Q: What does r²SCAN+rVV10 give for PdBi2 (space group No. 225)?
A: The density ρ is 11.22 g/cm3, the decomposition energy (negative if stable) is -18 meV atom⁻¹, the cohesive energy is 3.40 eV atom⁻¹ and the electronic DOS g(EF) is 0.34 per eV per atom.
Experiment gives PdBi2 (α, C2/m) a density of 11.65 g/cm³ (X-ray density).

Task: estimate the r2SCAN meta-GGA result for Tl5SbO5 (space group No. 36).
Answer: density ρ 9.07 g/cm3, decomposition energy (negative if stable) -44 meV atom⁻¹ and cohesive energy 3.51 eV atom⁻¹

Q: What does r²SCAN+rVV10 give for KNa2PO4 (space group P21/m)?
A: The density ρ is 2.75 g/cm3, the decomposition energy (negative if stable) is 8 meV atom⁻¹ and the cohesive energy is 4.67 eV atom⁻¹.

Task: estimate the r2SCAN meta-GGA result for InGa2Si3S3 (space group C2/m).
Answer: density ρ 3.50 g/cm3, decomposition energy (negative if stable) 26 meV atom⁻¹ and cohesive energy 3.92 eV atom⁻¹

Q: What does r2SCAN meta-GGA give for PdSbI (space group P213)?
A: The density ρ is 7.44 g/cm3, the decomposition energy (negative if stable) is 282 meV atom⁻¹, the cohesive energy is 2.77 eV atom⁻¹ and the electronic DOS g(EF) is 0.67 per eV per atom.

Q: What does r2SCAN meta-GGA give for Hf3Ge2 (space group P4/mbm)?
A: The density ρ is 12.09 g/cm3, the decomposition energy (negative if stable) is -26 meV atom⁻¹, the cohesive energy is 6.18 eV atom⁻¹ and the electronic DOS g(EF) is 0.60 per eV per atom.

Task: estimate the r2SCAN meta-GGA result for Ni3Tl2S2 (space group No. 166).
Answer: density ρ 8.92 g/cm3, decomposition energy (negative if stable) 0 meV atom⁻¹, cohesive energy 3.77 eV atom⁻¹ and electronic DOS g(EF) 0.55 per eV per atom

Task: estimate the DFT (PBEsol) result for BaLuBiS4 (space group No. 62).
Answer: density ρ 6.13 g/cm3

Task: estimate the r2SCAN meta-GGA result for Cu5P2 (space group Ibam).
Answer: density ρ 7.28 g/cm3, decomposition energy (negative if stable) 71 meV atom⁻¹, cohesive energy 3.78 eV atom⁻¹ and electronic DOS g(EF) 0.26 per eV per atom

Q: What does DFT (PBEsol) give for KAcZr2O6 (space group No. 8)?
A: The density ρ is 6.44 g/cm3.

Task: estimate the r²SCAN+rVV10 result for CsInSBr2 (space group No. 8).
Answer: density ρ 4.31 g/cm3, decomposition energy (negative if stable) 44 meV atom⁻¹ and cohesive energy 3.24 eV atom⁻¹

Q: What does r²SCAN+rVV10 give for Tl3PbBr5 (space group P212121)?
A: The density ρ is 6.98 g/cm3, the decomposition energy (negative if stable) is -3 meV atom⁻¹ and the cohesive energy is 2.95 eV atom⁻¹.
In experiments on it, the density is 6.8 g/cm³ (orthorhombic).

Task: estimate the r2SCAN meta-GGA result for YZn2Al6P8 (space group R-3m).
Answer: density ρ 3.00 g/cm3, cohesive energy 3.99 eV atom⁻¹ and electronic DOS g(EF) 0.152 per eV per atom

Task: estimate the r2SCAN meta-GGA result for Li2ZnCl4 (space group No. 121).
Answer: density ρ 2.25 g/cm3, decomposition energy (negative if stable) 0 meV atom⁻¹ and cohesive energy 3.18 eV atom⁻¹

Task: estimate the r2SCAN meta-GGA result for AuCu3-type YIn3 (space group Pm-3m).
Answer: density ρ 7.33 g/cm3, decomposition energy (negative if stable) -98 meV atom⁻¹, cohesive energy 3.36 eV atom⁻¹ and electronic DOS g(EF) 0.49 per eV per atom

Q: What does rev-vdW-DF2 give for NaRu2As2 (space group No. 139)?
A: The density ρ is 6.90 g/cm3 and the electronic DOS g(EF) is 0.49 per eV per atom.

Task: estimate the r2SCAN meta-GGA result for ThPtSi (space group P63/mmc).
Answer: density ρ 11.82 g/cm3, decomposition energy (negative if stable) 15 meV atom⁻¹, cohesive energy 6.68 eV atom⁻¹ and electronic DOS g(EF) 0.62 per eV per atom

Q: What does r²SCAN+rVV10 give for NaCaI3 (space group No. 62)?
A: The density ρ is 4.00 g/cm3, the decomposition energy (negative if stable) is 35 meV atom⁻¹ and the cohesive energy is 3.20 eV atom⁻¹.

Q: What does r2SCAN meta-GGA give for NaBaPtH3 (space group No. 194)?
A: The density ρ is 6.05 g/cm3, the decomposition energy (negative if stable) is 30 meV atom⁻¹ and the cohesive energy is 3.18 eV atom⁻¹.

Task: estimate the r²SCAN+U result for Cu2NiSiO5 (space group No. 12).
Answer: density ρ 4.82 g/cm3 and decomposition energy (negative if stable) 42 meV atom⁻¹

Q: What does r²SCAN+rVV10 give for spinel CdSc2Se4?
A: The density ρ is 4.86 g/cm3, the decomposition energy (negative if stable) is -3 meV atom⁻¹ and the cohesive energy is 4.56 eV atom⁻¹.

Q: What does r2SCAN meta-GGA give for FrGaSi2O6 (space group C2221)?
A: The density ρ is 4.31 g/cm3 and the decomposition energy (negative if stable) is -37 meV atom⁻¹.

Q: What does r²SCAN+rVV10 give for K2SnTe2 (space group No. 71)?
A: The density ρ is 4.09 g/cm3, the decomposition energy (negative if stable) is 201 meV atom⁻¹, the cohesive energy is 2.78 eV atom⁻¹ and the electronic DOS g(EF) is 0.41 per eV per atom.

Task: estimate the r2SCAN meta-GGA result for InZrTaN4 (space group No. 46).
Answer: density ρ 7.91 g/cm3 and cohesive energy 6.14 eV atom⁻¹